{"formula": "eta-carbide Co3Mo3C", "xc": "r²SCAN", "normalized volume derivative of the magnetic moment, (V/M)(dM/dV)": 2.17, "bulk modulus under hydrostatic loading [GPa]": 247}
{"formula": "In3Ti3Hf2", "sg": "Immm, no. 71", "xc": "r²SCAN", "normalized volume derivative of the magnetic moment, (V/M)(dM/dV)": 1.63, "bulk modulus under hydrostatic loading [GPa]": 102}
{"formula": "TiAl2Sr3O9", "sg": "P-3m1, no. 164", "xc": "r²SCAN", "normalized volume derivative of the magnetic moment, (V/M)(dM/dV)": 0.39, "bulk modulus under hydrostatic loading [GPa]": 173}
{"formula": "ScNi6In6", "sg": "Immm", "xc": "r²SCAN", "normalized volume derivative of the magnetic moment, (V/M)(dM/dV)": 3.07, "bulk modulus under hydrostatic loading [GPa]": 123}
{"formula": "Al2PdFe2B2", "sg": "Cmmm, no. 65", "xc": "r²SCAN", "normalized volume derivative of the magnetic moment, (V/M)(dM/dV)": 0.95, "bulk modulus under hydrostatic loading [GPa]": 199}
{"formula": "BaMnC", "sg": "P4/nmm", "xc": "r2SCAN+rVV10", "normalized volume derivative of the magnetic moment, (V/M)(dM/dV)": 0.27, "bulk modulus under hydrostatic loading [GPa]": 53.2}
{"formula": "Ca8Fe5W3O24", "sg": "P-1", "xc": "r2SCAN+U", "normalized volume derivative of the magnetic moment, (V/M)(dM/dV)": 0.01, "bulk modulus under hydrostatic loading [GPa]": 164}
{"formula": "La2Mn2Ge2N", "sg": "C2/m", "xc": "r²SCAN", "normalized volume derivative of the magnetic moment, (V/M)(dM/dV)": 0.50, "bulk modulus under hydrostatic loading [GPa]": 79.7}
{"formula": "Al2Rh2CoFeHf2", "sg": "P-4m2, no. 115", "xc": "r²SCAN", "normalized volume derivative of the magnetic moment, (V/M)(dM/dV)": 1.35, "bulk modulus under hydrostatic loading [GPa]": 191}
{"formula": "NiFe3", "sg": "Cmmm, no. 65", "xc": "r²SCAN", "normalized volume derivative of the magnetic moment, (V/M)(dM/dV)": 0.54, "bulk modulus under hydrostatic loading [GPa]": 180}
{"formula": "Ti3Rh2Sn3", "sg": "P-62m", "xc": "r²SCAN", "normalized volume derivative of the magnetic moment, (V/M)(dM/dV)": 3.18, "bulk modulus under hydrostatic loading [GPa]": 133}
{"formula": "Co2Pt2O7", "sg": "Fd-3m", "xc": "r2SCAN+U", "normalized volume derivative of the magnetic moment, (V/M)(dM/dV)": 1.01, "bulk modulus under hydrostatic loading [GPa]": 171}